Computed values

compound	system	theory	remark	result
interstitial H near the interface of Si3N4 on the polar faces of Al0.25Ga0.75N	1.4 Å into the amorphous Si3N4 from interface 1, the metal face, (0001), of Al0.25Ga0.75N against Si3N4, bonded to 1 N at charge +1, bonded to 1 Si at charge -1	DFT-HSE06	one site in one model; the defect moves or rebonds away from this site	net spin moment (charge state -1) 0.00 μB; length of the H atom's shortest bond, to Si (charge state -1) 1.483 Å; intrinsic atomic orbital (IAO) charge of the H atom (charge state -1) -0.18 e
bare Ru(0001) slab	trichloro(cyclopentadienyl)hafnium adsorbed on a full inhibitor layer of butanethiol (bound by BuSH → C4H9S* + ½ H2; 5.7 per nm²), less one molecule per cell,, cell footprint 1.57 nm²	transition-state theory on r²SCAN+rVV10	not checked against measurements; with estimated vibrations	log10 of the rate constant of molecular desorption in s⁻¹ (150 °C) 12.1